{"compound": "AlP2Sb", "space_group": "Cm", "method": "PW91", "remark": "doubtful: it includes the strain energy of another functional's geometry", "formation energy [eV/atom]": -0.13}
{"compound": "GeSi2", "space_group": "P-3m1", "system": "-1.2% uniaxial strain along [1-100]", "method": "Tersoff (force field)", "volume [Å³/atom]": 20.7}
{"compound": "Co2Te3", "space_group": "R-3", "method": "PBE+D2", "density of states within about 0.2 eV of the Fermi level [states/eV per atom]": 0.729, "spin polarisation near the Fermi level [%]": -24.83, "largest spin moment on one atom [μB]": 0.707}
{"compound": "CMg2PY", "space_group": "P4mm", "method": "PET-OMAD-S (machine-learned potential)", "bulk modulus [GPa]": 79}
{"compound": "PtSSe", "system": "ultrathin sheet", "method": "WC", "remark": "doubtful", "ionization energy [eV]": 6.26}
{"compound": "BIn2N4Sc", "space_group": "P3m1", "method": "MACE-MPA-0 (machine-learned potential)", "volume [Å³/atom]": 13.3}
{"compound": "Co2In2Al", "space_group": "Cmce", "method": "PBE", "net magnetic moment [μB/atom]": 0.26}
{"compound": "Ni3SO6", "space_group": "R3", "system": "+1.5% biaxial strain in the (0001) plane, other dimensions held", "method": "PBE", "remark": "not the ground state", "mean distance to the nearest neighbour [Å]": 1.817, "shortest distance from S to its first shell of neighbours [Å]": 1.630, "longest distance from S to its first shell of neighbours [Å]": 1.882}
{"compound": "wurtzite AlN", "space_group": "P63mc", "system": "on the lattice of GaN", "method": "mBJ+SOC", "computed smallest direct gap [eV]": 4.383, "experiment": "unstrained AlN (wurtzite, P63mc): band gap 6.2 eV (298 K)"}
{"compound": "FePd2Pt", "space_group": "Pmmm", "system": "-1.6% uniaxial strain along [010]", "method": "EAM (force field)", "volume [Å³/atom]": 13.8}
{"compound": "W2MoGeSi5", "space_group": "Cm", "method": "r2SCAN", "density of states within about 0.2 eV of the Fermi level [states/eV per atom]": 0.074}
{"compound": "beta-MoSi2", "method": "PBEsol", "formation energy [eV/atom]": -0.58, "experiment": "MoSi2 (I4/mmm): formation enthalpy -132 kJ/mol, or -0.456 eV/atom"}
{"compound": "ScBi2FeO6", "space_group": "R3", "system": "-1% biaxial strain in the (0001) plane", "method": "PBEsol", "remark": "not the ground state", "lattice constant a [Å]": 5.584, "lattice constant c [Å]": 14.20, "density [g/cm³]": 7.989, "mean distance to the nearest neighbour [Å]": 2.050, "shortest distance from Fe to its first shell of neighbours [Å]": 1.945, "longest distance from Fe to its first shell of neighbours [Å]": 2.131}
{"compound": "AlO3Y", "space_group": "Imma", "method": "r2SCAN", "mean electron effective mass [m_e]": 0.78}
{"compound": "GeSb2Te4", "space_group": "R3m", "method": "r²SCAN+rVV10", "computed smallest direct gap [eV]": 0.256}
{"compound": "ordered In0.25Ga0.75Te0.5Se0.5", "space_group": "P3m1", "method": "PBE+D3(BJ)", "formation energy [eV/atom]": -0.39}